Calculated properties

SnPt₂SSe₅ [Cm] by r2SCAN+SOC (remark: doubtful: it includes the strain energy of another functional's geometry) -> E_form -0.45 eV per atom